Simulation summary

* fluorinated wurtzite ZnO(10$\bar{1}$0) with 11.9 F/nm², ligand transfer F* + BCl3 → Cl* + BFCl2, which hands Cl to a top Zn atom (originally bonded to 4 F and 1 O; already with 1 Cl in place of as many F), 1.34 nm² cell: HSE06-D3(BJ)//r2SCAN+rVV10 (remark: r2SCAN+rVV10 missed its lab check on barriers; a barrierless path may exist; a more strongly bound state lies off this path; the saddle covers only part of the step; the surface is metastable, as it has a lower form) overall barrier including desorption (largest rise from any state to a later one) 0.38 eV
* Au(111) whose terrace holds 3.4 F atoms per nm², etch step *AuF + *F → AuF2(g) (the Au is an adatom, and takes F from the terrace), 1.16 nm² cell: RPBE//r2SCAN+rVV10 (remark: not checked against measurements; the open-shell product is less sure) overall barrier including desorption (largest rise from any state to a later one) 1.29 eV
* inward diffusion of N at the Si-terminated C49-TiSi$_2$(021) surface, axes a < c < b, 1.2 N atoms/nm², from its most stable site up to 2.37 Å deep to that 2.37 to 4.73 Å deep: rev-vdW-DF2 (remark: not checked against measurements; the real surface would probably be partly covered by its own adatoms) overall barrier height excluding zero-point energy 1.54 eV, ΔE$_{ZPE}$ (transition state minus initial state) -0.02 eV, pre-exponential factor at 300 °C 7.6e+12 s⁻¹
* amorphous HfO$_2$ at zero adsorbate coverage, etch step *Hf + *OH + HCl(g) → *Hf-Cl + H2O(g) (HCl turning OH into H2O; once the site has reacted with 1 HCl), 1.19 nm² cell: RPBE//r2SCAN+rVV10 (remark: not checked against measurements; a barrierless path may exist; a higher saddle may lie on the way; one patch of a glass that a learned potential made) overall barrier including desorption (largest rise from any state to a later one) 0.36 eV
* α-AlF3(01-12) at its fivefold site, ligand transfer F* + Zn(C2H5)2 → C2H5* + ZnF(C2H5), which hands C2H5 to a top Al atom (originally bonded to 5 F), 1.92 nm² cell: rev-vdW-DF2//r2SCAN+rVV10 (remark: r2SCAN+rVV10 missed its lab check on barriers; a lower path may exist; the product has a lower form) overall barrier including desorption (largest rise from any state to a later one) 2.61 eV
* α-cristobalite SiO$_2$(101) slab terminated by 4.9 single Si–OH groups per nm² of surface, etch step (*O)3SiF + HCl(g) + H2O(g) → (*O)2SiClF + *OH + H2O(g) (HCl breaking the Si-O back bond, with H2O as the proton's relay), 1.63 nm² cell: rev-vdW-DF2//r2SCAN+rVV10 (remark: r2SCAN+rVV10 missed its lab check on barriers; a better way to the gas may need less; a higher saddle may lie on the way; a proton is already shared or passed in the adsorbed state) overall energy barrier (largest increase from any state to a subsequent one, including desorption) 2.15 eV
* Ge(100)-(2×1), with one I on each dimer atom, etch step (*Ge)2(*GeI)GeI + Br(g) → (*Ge)2GeIBr + *GeI• (Br• breaking the Ge-Ge dimer bond), 1.28 nm² cell: HSE06-D3(BJ)//r2SCAN+rVV10 (remark: this method missed its lab check on barriers; a ligand bridges two atoms, which the equation doesn't show; its electronic state is in doubt; semilocal DFT tends to lower or remove radicals' barriers; the etchant has already bound at the start; the saddle may be that of another motion) overall activation barrier (maximum energy increase from any state to a subsequent one) 0.22 eV
* InF$_3$ (01$\bar{1}$2), ligand transfer F* + SiCl(CH3)3 → Cl* + SiF(CH3)3, which hands Cl to a top In atom (originally bonded to 6 F), 1.17 nm² cell: ωB97M-V//r2SCAN+rVV10 (remark: r2SCAN+rVV10 missed its lab check on barriers; a more strongly bound state lies off this path) overall barrier including desorption (largest rise from any state to a later one) 0.58 eV